AgCuO2 (P21/c), (010) surface, 4.9 Å thick film by r2SCAN+D4+SOC (remark: doubtful: it includes the strain energy of another functional's geometry) → surface energy 1.36 J/m2
B2 VRu, substitutional arsenic on the vanadium site (As_{V}), substituted fraction x = 1/16 by r2SCAN+D3(BJ)-ATM → substitutional energy -1.03 eV
Pd2Bi (P-62m), substitutional silver on the palladium site (Ag_{Pd}) (13-fold site), substituted fraction x = 1/18 by optB88-vdW → mean density of states in a window of roughly ±0.4 eV centred on E_F 0.494 states/eV per atom
Mo3RuCo2Si3 (P3m1), substitutional gallium on the silicon site (Ga_{Si}) (next to 3 Co, 3 Mo, 1 Ru and 3 Si), substituted fraction x = 1/12 by HSE (remark: doubtful: the cells may differ in a second way, such as a distortion that only some of them made, so their differences needn't come from the stated change) → substitutional energy 0.58 eV
KZrF5 (Immm) by HSE → formation energy per atom -3.69 eV per atom
Hf8Sn (I4/mmm), (110) surface, 13.4 Å thick film by GGA-PBEsol → calculated E_gap 0.00 eV
Rb2CdCl2Br2 (I4/mmm), (100) surface, 10.4 Å film by GGA-PBEsol → surface energy 0.16 J/m2
Y2FeC2 (C2/m), (001) surface, 11.3 Å thick film by GGA-PBEsol → mean density of states in a window of roughly ±0.2 eV centred on E_F 0.694 states/eV per atom, electron spin polarization in an energy window around E_F 13.19 %, largest atomic spin magnetic moment 0.637 μ_B
orthorhombic PtGe, (110) surface, 9.4 Å thick film by r²SCAN → electron work function 4.77 eV
ordered V3W0.5Mo0.5 (Amm2), substitutional manganese on the molybdenum site (Mn_{Mo}), substituted fraction x = 1/4 by r²SCAN → substitutional energy 0.19 eV
Ba2NH (R3m), neutral barium vacancy (V_{Ba}) (site 1 of 2), 28-atom supercell, referenced to the pure elements by mBEEF (remark: doubtful: it includes the strain energy of another functional's geometry) → defect formation energy 3.41 eV
Mo3RuN4 (P-6m2) by HISS → mean density of states in a window of roughly ±0.4 eV centred on E_F 0.286 states/eV per atom
AgAl (Pmmn), neutral Ag vacancy, 32-atom cell by v2-sregTM → mean density of states in a window of roughly ±0.4 eV centred on E_F 0.270 states/eV per atom
Al2Ti2GeO9 (C2/m), substitutional fluorine on the oxygen site (F_{O}) (site 1 of 7), substituted fraction x = 1/18 by r²SCAN → substitutional energy 0.35 eV
ordered LaNiAs0.5P0.5 (P-6m2) by GGA-PBEsol → V/N 19.2 Å3/atom
D024 TiPt3 (P63/mmc), substitutional antimony on the platinum site (Sb_{Pt}) (site 1 of 2), substituted fraction x = 1/24 by r²SCAN → substitutional energy 2.08 eV